The reaction HfCl4 → HfCl3* + Cl* at a full inhibitor layer of pyridine (bound by pyridine → C5H4N* + ½ H2; 5.2 per nm²) on bare c-TaN(100) (distorted) (1.54 nm² periodic slab model) was studied in rev-vdW-DF2//r²SCAN+rVV10 (remark: not checked against measurements; from a constrained structure, not a true saddle; the ideal slab's distortion is peculiar to this cell; the reference layer relaxed to a lower form; the top may be a constrained point on the way into the layer), where its transition-state level, with the zero of energy at the separated reactants equals 2.20 eV.
The reaction [C2H3O2]* + MoCp2H2 → H* + [C2H3O2]MoH(C5H5)2 (MoCp2H2 = bis(cyclopentadienyl)dihydridomolybdenum) at a full inhibitor layer of acetic acid (bound by AcOH + NH2* → C2H3O2* + NH3; 4.3 per nm²), less one molecule per cell, on amorphous Si3N4 with 4.3 NH2 and 4.3 NH per 100 Å² of surface (1.16 nm² periodic slab model) was studied in optB88-vdW//r²SCAN+rVV10 (remark: not checked against measurements; a higher saddle may lie on the way; an unconfirmed saddle; its edge-sharing tetrahedra may be unusually reactive; one patch of a glass that a learned potential made; the slab has a lower form), where its transition-state level, with the zero of energy at the separated reactants equals 2.00 eV and its ΔE‡ (from the adsorbed state) equals 3.05 eV.
Within r²SCAN+rVV10, the reaction MoO2Br2 → MoO2Br* + Br* on disordered RuO2 layer on Ru(0001), with 3.8 OH per nm² (a model of ruthenium's native oxide) (1.57 nm² cell) (remark: this method missed its lab check on barriers; one patch of a glass that a learned potential made; the saddle may be that of another motion) is found to have a transition-state level, with the zero of energy at the separated reactants of -1.08 eV.
The reaction Hf(NEtMe)4 → Hf(NEtMe)3* + NEtMe* (Hf(NEtMe)4 = tetrakis(ethylmethylamido)hafnium) on amorphous Al2O3 with 7.2 F per nm² (2.22 nm² cell) was studied in HSE06-D3(BJ)//r²SCAN+rVV10 (remark: r2SCAN+rVV10 missed its lab check on barriers; one patch of a glass that a learned potential made; the slab has a lower form), where its transition-state level, with the zero of energy at the separated reactants equals -2.23 eV.
The reaction MoO2(acac)2 → C10H13MoO6* + H* (by C-H scission, on the surface's metal atoms; MoO2(acac)2 = bis(acetylacetonato)dioxomolybdenum) on clean TiN(100) surface (1.78 nm² periodic slab model) was studied in r²SCAN+rVV10 (remark: this method missed its lab check on barriers; crowded by its periodic images), where its transition-state level, with the zero of energy at the separated reactants equals -4.32 eV.
The reaction Ru(tmm)(CO)3 → RuC7H6O3* (in which its C bonds to the surface's O; Ru(tmm)(CO)3 = tricarbonyl(trimethylenemethane)ruthenium) on bare a-HfO2 (1.19 nm² periodic slab model) was studied in HSE06-D3(BJ)//r²SCAN+rVV10 (remark: r2SCAN+rVV10 missed its lab check on barriers; one patch of a glass that a learned potential made), where its transition-state level, with the zero of energy at the separated reactants equals -0.80 eV.
Within r²SCAN+rVV10, the reaction MoO2Cl2 → MoO2Cl* + Cl* at a full inhibitor layer of (dimethylamino)trimethylsilane (bound by SiMe3(NMe2) → SiC3H9* + C2H6N*; 1.1 per nm²), less one molecule per cell, on Mo(110), with half a layer of O in threefold hollows (2×1) (1.82 nm² cell) (remark: not checked against measurements; an unconfirmed saddle) is found to have a transition-state level, with the zero of energy at the separated reactants of -2.27 eV, a ΔE‡ (from the adsorbed state) of 0.32 eV and a transition-state destabilization by the inhibitor (positive if raised), inhibited minus uninhibited surface at their respective best sites of -0.15 eV.
Within rev-vdW-DF2//r²SCAN+rVV10, the reaction [C6H5N]H* + MoO2Cl2 → [C6H5N]MoOCl2(OH)* at a full inhibitor layer of aniline (bound by aniline → C6H6N* + ½ H2; 3.3 per nm²) on clean (10-10) facet of Ru (0.92 nm² periodic slab model) (remark: not checked against measurements; an unconfirmed saddle; its electronic state is in doubt; r2SCAN+rVV10's magnetism here may be an artefact) is found to have a transition-state level, with the zero of energy at the separated reactants of 0.20 eV and a ΔE‡ (from the adsorbed state) of 1.20 eV.
The reaction [C6H6N]* + HfCl4 → Cl* + [C6H6N]HfCl3* at a full inhibitor layer of aniline (bound by aniline → C6H6N* + ½ H2; 3.7 per nm²) on bare Cu(110) (1.08 nm² cell) was studied in r²SCAN+rVV10 (remark: not checked against measurements; the top may be a constrained point on the way into the layer), where its transition-state level, with the zero of energy at the separated reactants equals 0.11 eV and its ΔE‡ (from the adsorbed state) equals 0.80 eV.
The reaction O-H* + HfCl4 → O-HfCl3* + HCl at a full inhibitor layer of (dimethylamino)trimethylsilane (bound by SiMe3(NMe2) + H* → SiC3H9* + C2H7N; 2.5 per nm²), less one molecule per cell, on hydroxylated SiO2(101) in the α-cristobalite phase with 4.9 single (Q³) silanol sites per nm² (1.63 nm² periodic slab model) was studied in ωB97M-V//r²SCAN+rVV10 (remark: not checked against measurements; from a constrained structure, not a true saddle), where its transition-state level, with the zero of energy at the separated reactants equals -0.61 eV, its ΔE‡ (from the adsorbed state) equals 0.61 eV and its transition-state destabilization by the inhibitor (positive if raised), inhibited minus uninhibited surface at their respective best sites equals 0.11 eV.
The reaction [C6H5N]H* + Hf(NMe2)4 → [C6H5N]Hf(NMe2)3* + HNMe2 (Hf(NMe2)4 = tetrakis(dimethylamido)hafnium) at a full inhibitor layer of aniline (bound by aniline → C6H6N* + ½ H2; 2.7 per nm²), less one molecule per cell, on clean (110) facet of W (1.48 nm² periodic slab model) was studied in optB88-vdW//r²SCAN+rVV10 (remark: not checked against measurements; its electronic state is in doubt), where its transition-state level, with the zero of energy at the separated reactants equals -0.54 eV and its ΔE‡ (from the adsorbed state) equals 0.63 eV.
The reaction MoCl5 → MoCl4* + Cl* at a full inhibitor layer of ethanol (bound by EtOH → C2H5O* + H*; 5.1 per nm²), less one molecule per cell, on clean C54-TiSi2(001) (1.57 nm² periodic slab model) was studied in optB88-vdW//r²SCAN+rVV10 (remark: not checked against measurements; the inhibitors move aside, over an unknown barrier; the slab has a lower form; the top may be a constrained point on the way into the layer), where its transition-state level, with the zero of energy at the separated reactants equals -1.00 eV and its transition-state destabilization by the inhibitor (positive if raised), inhibited minus uninhibited surface at their respective best sites equals 5.80 eV.
Within rev-vdW-DF2//r²SCAN+rVV10, the reaction [C6H6N]* + MoO2Cl2 → Cl* + [C6H6N]MoO2Cl at a full inhibitor layer of aniline (bound by aniline → C6H6N* + ½ H2; 3.0 per nm²) on clean (111) facet of Rh (0.99 nm² periodic slab model) (remark: not checked against measurements; an unconfirmed saddle; its electronic state is in doubt; r2SCAN+rVV10's magnetism here may be an artefact) is found to have a transition-state level, with the zero of energy at the separated reactants of 0.06 eV and a ΔE‡ (from the adsorbed state) of 0.93 eV.
Within HSE06-D3(BJ)//r²SCAN+rVV10, the reaction O-[C3H9Si]* + HfCl4 → O-HfCl3* + [C3H9Si]Cl at a full inhibitor layer of (dimethylamino)trimethylsilane (bound by SiMe3(NMe2) + H* → SiC3H9* + C2H7N; 2.8 per nm²), less one molecule per cell, on Co native oxide surface model: wurtzite CoO(0001), 5.7 OH/nm², all bridging (1.40 nm² periodic slab model) (remark: not checked against measurements; a higher saddle may lie on the way; from a constrained structure, not a true saddle) is found to have a transition-state level, with the zero of energy at the separated reactants of -1.11 eV and a ΔE‡ (from the adsorbed state) of 2.48 eV.
Within rev-vdW-DF2//r²SCAN+rVV10, the reaction Hf(NMe2)4 → C8H23HfN4* + H* (by C-H scission; Hf(NMe2)4 = tetrakis(dimethylamido)hafnium) at a full inhibitor layer of acetic acid (bound by AcOH → C2H3O2* + ½ H2; 7.2 per nm²), less one molecule per cell, on bare Pt(111) (1.67 nm² cell) (remark: not checked against measurements; from a constrained structure, not a true saddle) is found to have a transition-state level, with the zero of energy at the separated reactants of 0.49 eV, a ΔE‡ (from the adsorbed state) of 1.61 eV and a transition-state destabilization by the inhibitor (positive if raised), inhibited minus uninhibited surface at their respective best sites of 3.25 eV.
Within HSE06-D3(BJ)//r²SCAN+rVV10, the reaction [C4H9O3P]H* + Hf(NMe2)4 → [C4H9O3P]Hf(NMe2)3* + HNMe2 (Hf(NMe2)4 = tetrakis(dimethylamido)hafnium) at a full inhibitor layer of butylphosphonic acid (bound by BuPO3H2 + OH* → PC4H10O3* + H2O; 1.4 per nm²) on a-WO3 surface (4.1 OH nm⁻²) representing the native oxide of tungsten (1.46 nm² periodic slab model) (remark: not checked against measurements; from a constrained structure, not a true saddle; its electronic state is in doubt; may be too low, as electrons probably enter the slab's coarsely sampled conduction band; one patch of a glass that a learned potential made; the true top may be higher) is found to have a transition-state level, with the zero of energy at the separated reactants of -1.15 eV.
The reaction Ge-H* + Ru(EtCp)2 → Ge-Ru(EtCp)* + EtCpH (Ru(EtCp)2 = bis(ethylcyclopentadienyl)ruthenium) at a full inhibitor layer of (dimethylamino)trimethylsilane (bound by SiMe3(NMe2) + H* → SiC3H9* + C2H7N; 3.3 per nm²), less one molecule per cell, on Si0.5Ge0.5(100):OH,H with OH on Si and H on Ge in each dimer, alternating sides along the row (1.22 nm² periodic slab model) was studied in r²SCAN+rVV10 (remark: not checked against measurements; a higher saddle may lie on the way; from a constrained structure, not a true saddle; one random arrangement of the alloy), where its transition-state level, with the zero of energy at the separated reactants equals 2.75 eV, its ΔE‡ (from the adsorbed state) equals 3.68 eV and its transition-state destabilization by the inhibitor (positive if raised), inhibited minus uninhibited surface at their respective best sites equals 1.65 eV.
The reaction C4H7O* + H2 → butanal + H* at a full inhibitor layer of butanal (bound by butanal → C4H7O* + ½ H2; 6.1 per nm²) on clean (0001) facet of Co (1.47 nm² periodic slab model) was studied in optB88-vdW//r²SCAN+rVV10 (remark: r2SCAN+rVV10 missed its lab check on layers' densities and losses; a higher saddle may lie on the way; the reference surface relaxed to a lower form; the surface rearranged as it relaxed), where its transition-state level, with the zero of energy at the separated reactants equals 0.19 eV.